r2SCAN+rVV10 predicts that a free-standing (001) film of 6 cation layers cut from anatase (I41/amd) TiO2 (2×2 cell, with 8 H2O taken up on each face per 57 Å² cell) (remark: not checked against measurements) has a spacing between cation layers 1 and 2 (counted from the surface, mean of both faces) of 2.369 Å, a spacing between cation layers 2 and 3 (counted from the surface, mean of both faces) of 2.378 Å and a spacing between cation layers 3 and 4 (counted from the surface, mean of both faces) of 2.387 Å.
r2SCAN+rVV10 gives a polar o-phase (Pca21) HfO2 (100) film with 2 layers of metal ions and vacuum on both sides (polar c axis, optimized in-plane lattice constants, as-cut surface areas used, unpassivated) (remark: not checked against measurements; the film left that phase as it relaxed, and what it became depends on the search) a spacing between cation layers 1 and 2 (counted from the surface, mean of both faces) of 2.389 Å.
r2SCAN+rVV10 predicts that a free-standing (110) film of 5 cation layers cut from zinc blende (F-43m) AlN (indexed on a 4.4 × 4.4 × 4.4 Å cell, bare) (remark: not checked against measurements) has a spacing between cation layers 1 and 2 (counted from the surface, mean of both faces) of 1.310 Å and a spacing between cation layers 2 and 3 (counted from the surface, mean of both faces) of 1.586 Å.
r2SCAN+rVV10 gives a freestanding (011)-oriented monoclinic Hf0.5Zr0.5O2 (P21/c) thin film with a thickness of 16 cation layers (bare, with alternating planes of hafnium and zirconium) (remark: not checked against measurements) a spacing between cation layers 1 and 2 (counted from the face with the higher vacuum level) of 1.260 Å, a spacing between cation layers 2 and 3 (counted from the face with the higher vacuum level) of 2.281 Å, a spacing between cation layers 3 and 4 (counted from the face with the higher vacuum level) of 1.496 Å, a spacing between cation layers 4 and 5 (counted from the face with the higher vacuum level) of 2.161 Å, a spacing between cation layers 5 and 6 (counted from the face with the higher vacuum level) of 1.530 Å and a spacing between cation layers 6 and 7 (counted from the face with the higher vacuum level) of 2.147 Å.
r2SCAN+rVV10 gives a substrate-free film with 6 layers of cations cut parallel to (001) from a theta-phase Al2O3 crystal (C2/m) (indexed with a = 11.8 Å, b = 2.9 Å, c = 5.6 Å, slab cell relaxed in plane, per-area values normalized to the as-cut area, no adsorbates) (remark: not checked against measurements; the film left that phase as it relaxed, and what it became depends on the search) a spacing between cation layers 1 and 2 (counted from the surface, mean of both faces) of 2.850 Å, a spacing between cation layers 2 and 3 (counted from the surface, mean of both faces) of 2.963 Å and a spacing between cation layers 3 and 4 (counted from the surface, mean of both faces) of 2.845 Å.
r2SCAN+rVV10 gives a polar o-phase (Pca21) ZrO2 (110) film with 10 layers of metal ions and vacuum on both sides (c as the polar axis, unpassivated) (remark: not checked against measurements) a spacing between cation layers 1 and 2 (counted from the surface, mean of both faces) of 1.328 Å, a spacing between cation layers 2 and 3 (counted from the surface, mean of both faces) of 2.208 Å, a spacing between cation layers 3 and 4 (counted from the surface, mean of both faces) of 1.524 Å, a spacing between cation layers 4 and 5 (counted from the surface, mean of both faces) of 2.093 Å and a spacing between cation layers 5 and 6 (counted from the surface, mean of both faces) of 1.568 Å.
r2SCAN+rVV10 gives a free-standing (001) film of 16 cation layers cut from rutile (P42/mnm) SnO2 (bare) (remark: not checked against measurements) a spacing between cation layers 1 and 2 (counted from the surface, mean of both faces) of 1.273 Å, a spacing between cation layers 2 and 3 (counted from the surface, mean of both faces) of 1.804 Å, a spacing between cation layers 3 and 4 (counted from the surface, mean of both faces) of 1.493 Å, a spacing between cation layers 4 and 5 (counted from the surface, mean of both faces) of 1.666 Å, a spacing between cation layers 5 and 6 (counted from the surface, mean of both faces) of 1.563 Å and a spacing between cation layers 6 and 7 (counted from the surface, mean of both faces) of 1.625 Å.
r2SCAN+rVV10 predicts that an unsupported (001) thin film of β-phase (C2/m) Ga2O3 with a thickness of 6 cation layers (indexed on a 12.2 × 3.0 × 5.8 Å cell, 2×1 cell, with 2 × (O replaced by NH) on each face per 37 Å² cell) (remark: not checked against measurements) has a spacing between cation layers 1 and 2 (counted from the surface, mean of both faces) of 2.848 Å, a spacing between cation layers 2 and 3 (counted from the surface, mean of both faces) of 2.912 Å and a spacing between cation layers 3 and 4 (counted from the surface, mean of both faces) of 2.711 Å.
r2SCAN+rVV10 gives a free-standing (0001) film of 10 cation layers cut from wurtzite (P63mc) ZnO (bare) (remark: not checked against measurements; the relaxation didn't fully converge) a spacing between cation layers 1 and 2 (counted from the polarization's positive face) of 2.534 Å, a spacing between cation layers 2 and 3 (counted from the polarization's positive face) of 2.567 Å, a spacing between cation layers 3 and 4 (counted from the polarization's positive face) of 2.561 Å, a spacing between cation layers 4 and 5 (counted from the polarization's positive face) of 2.560 Å, a spacing between cation layers 5 and 6 (counted from the polarization's positive face) of 2.571 Å and a spacing between cation layers 6 and 7 (counted from the polarization's positive face) of 2.570 Å.
r2SCAN+rVV10 gives a free-standing (01-11) film of 2 cation layers cut from hexagonal (P-3m1) La2O3 (indexed on a 3.9 × 3.9 × 6.1 Å cell, bare) (remark: not checked against measurements) a spacing between cation layers 1 and 2 (counted from the surface, mean of both faces) of 2.897 Å.